Calculated properties

Task: estimate the transition-state theory on optB88-vdW//r2SCAN+rVV10 result for the reaction N-H* + HfCl4 → N-HfCl3* + HCl at a full inhibitor layer of benzotriazole (bound by benzotriazole + NH2* → C6H4N3* + NH3; 3.4 per nm²) on amorphous Si3N4 with 4.3 NH2 and 4.3 NH per nm² (1.16 nm² cell, gas at 10 Pa) (remark: not checked against measurements; from a constrained structure, not a true saddle; its edge-sharing tetrahedra may be unusually reactive; one patch of a glass that a learned potential made; the slab has a lower form; with estimated vibrations).
Answer: lg(r_net / s⁻¹) per site, competing pathways excluded, T = 150 °C -16.0, lg(r_net / s⁻¹) per site, competing pathways excluded, T = 250 °C -13.3 and lg(r_net / s⁻¹) per site, competing pathways excluded, T = 350 °C -11.5